(101) surface of α-cristobalite SiO₂ with 4.9 Q³ silanols/nm², band of the Hf-Cl stretch of Cl bonded to Hf (the lower in wavenumber of 2 such; one mode per cell) at the reacting site after the step Si-O-H* + HfCl4 → Si-O-HfCl3* + HCl (earlier: SiCl4 binds at O-H and loses Cl as HCl, then H2O replaces the grafted group's Cl with OH, releasing HCl (three times)), simulation cell of 1.6 nm² / PBEsol (remark: such values missed their lab check in r2SCAN+rVV10; the product may have lower forms; less sure, as it couples to atoms that were held) / ν̃_harm 317 cm⁻¹
bare Ru(0001), band of the skeletal bend at CH bonded to two C and two Ru (mixed with the skeletal bend at CH bonded to two C and Ru; Ru-C stretch of CH bonded to two C and Ru; one mode per cell) at the reacting site after the step RuCp2 → Ru(C5H5)* + C5H5*, 1.0 nm² cell / rev-vdW-DF2 (remark: such values missed their lab check in r2SCAN+rVV10; the product may have lower forms) / ν̃_harm 585 cm⁻¹